Calculated properties

c-BN, La_{B} defect, charge +2, defect conc. 1E20 cm-3, w/o free-carrier scattering
functional: HSE06 (partly with r²SCAN force constants) + T-matrix and Boltzmann transport
remark: the same calculation in r2SCAN missed its lab check on dopants that give free carriers; the defect's scattering is probably a little low; from a small supercell, whose images affect the defect strongly
⟨τ_ph-def⁻¹⟩ at 3 THz (IFC perturbation only): 0.24 ns⁻¹
⟨τ_ph-def⁻¹⟩ at 4 THz (IFC perturbation only): 0.81 ns⁻¹
⟨τ_ph-def⁻¹⟩ at 6 THz (IFC perturbation only): 4.7 ns⁻¹
⟨τ_ph-def⁻¹⟩ at 8 THz (IFC perturbation only): 19 ns⁻¹
⟨τ_ph-def⁻¹⟩ at 12 THz (IFC perturbation only): 180 ns⁻¹
⟨τ_ph-def⁻¹⟩ at 16 THz (IFC perturbation only): 170 ns⁻¹